Computed values

r2SCAN meta-GGA gives an In atom (bonded to 7 O; to 6 O without the defect; 2.64 Å from the defect) at interstitial H (charge -1; as a hydroxyl; nearest metals Zn at 2.5 Å, In at 2.6 Å, Zn at 2.9 Å, In at 2.9 Å and Zn at 3.4 Å) in amorphous 1:1:4 indium-gallium-zinc oxide (remark: not checked against measurements; a learned potential made the glass; metals trap two of the electrons, and in HSE06 such forms are almost never as stable as charge +1; includes a lasting rearrangement of the glass; without the cell's charged background, about 0.2 eV higher per unit of positive charge; with the core hole its sign may differ) an In 1s BE shift (initial state only) vs. mean In BE of the defect-free film of -0.03 eV and an In 1s BE shift (initial state only, same atom, defective minus pristine) of -0.17 eV.

DD-PBE0 on HSE06 geometries gives interstitial Rh in corundum (Al$_{2}$O$_{3}$) (charge +2, spin 1/2, about Ci symmetry, nucleus: Rh with 6 O at 2.01 to 2.16 Å and 2 Al at 2.27 to 2.28 Å, part of the defect and with the most spin) (remark: transition-metal guests' couplings missed their lab check; the orbital term is left out, and may be large) a Fermi contact hyperfine coupling of ¹⁰³Rh of 50.1 MHz and an anisotropic ¹⁰³Rh hyperfine constant b (A∥ = a + 2b) of -25.1 MHz.

optB88-vdW//rev-vdW-DF2 predicts that the reaction Ru(Me-amd)2(CO)2* + O* → Ru(Me-amd)2(CO)* + CO2* on Ru(10-15) precovered with 5.9 O per nm² (1.69 nm² cell, Me-amd: N,N'-dimethylacetamidinate) (remark: the same calculation in rev-vdW-DF2 missed its lab check on clean surfaces' barriers; the layer rearranges into a higher form than its reference, and a lower one may exist; the search may have missed a lower arrangement of the layer; the barrier may be too low, as DFT didn't follow the whole path; DFT didn't follow the whole path) has a reaction barrier referenced to the separately adsorbed reactants of 1.64 eV.

DFT (PBEsol) predicts that an isolated Sb adatom on Pd(111) (remark: not checked against measurements) has an adsorption energy relative to the free atom (negative = bound) of -5.043 eV.